Calculated properties

Crystal; System; Method; q_Bader(O) for one atom 2.7 Å from the defect center [e]; Average partial charge from Bader analysis of 2 oxygen atoms 2.9 Å away from the defect center [e]; q_Bader(Ga) for one atom 3.1 Å from the defect center [e]; Average partial charge from Bader analysis of 2 oxygen atoms 3.3 Å away from the defect center [e]; q_Bader(Ga) for one atom 3.5 Å from the defect center [e]; q_Bader(O) for one atom 4.1 Å from the defect center [e]
beta-Ga2O3; Va_O-N_O pair, charge +1, on the Ga site with 4 O at 1.84 to 1.87 Å, the O site with 4 Ga at 1.87 to 2.08 Å and the O site with 4 Ga at 1.87 to 2.08 Å; r²SCAN; -1.29; -1.29; 1.95; -1.29; 1.95; -1.31